DFT results

Within r2SCAN meta-GGA, LaRhSi<sub>3</sub> (lanthanum rhodium silicide) [I4mm] (+3.6% [100]/[001] shear strain) is found to have a density of states within about 0.2 eV of the Fermi energy of 0.334 states/eV per atom, an E(ε) − E(0) of 5.128 meV atom⁻¹ and a shear stress σ<sub>s</sub> of 2.555 GPa.

Within rVV10, C1 Hf1 N1 Ta1 [Pmm2] is found to have a volume per atom of 12.1 Å^3/atom.

Hf<sub>2</sub>Ta<sub>2</sub>NbC<sub>5</sub> (hafnium tantalum niobium carbide) [R-3m] ((0001)-plane biaxial strain: +2%) was studied in DFT (PBEsol), where its volume per atom equals 11.7 Å^3/atom.

ordered Ge<sub>0.5</sub>Si<sub>2.5</sub>N<sub>4</sub> [Pm] (uniaxial [100] strain of +2%) was studied in GFN1-xTB (tight binding), where its CBM effective mass equals 0.97 m_0.